DFT results

Compound	Case	Theory	Remark	Bader atomic charge q(O) in the electronic ground state [e]	Bader atomic charge q(O) in the core-hole final state, hole charge counted [e]
a-SiO2 (4.1 OH/nm²)	surface O atom (bonded to Si; accepting an H bond from N, accepting an H bond from O; 0.1 Å below the adsorbate-free surface's top heavy atom) beside reacted NEt3 (turned into C6H16N (with H from the slab, with no bond to the surface)), coverage 0.69 per nm²	r²SCAN on r²SCAN+rVV10 geometries	one small patch, and a learned potential made the glass; the surface is metastable, as it has a lower form; other products may be lower	-1.51	-0.84